We ran DFT-r2SCAN on tetragonal MgMoCu2 (P4/mmm, #123) and found that its volume is 14.1 Å3/atom.

When InGa2BAs3P (Cm) is calculated with DFT-HSE06, the electron effective mass m* is 0.12 m₀.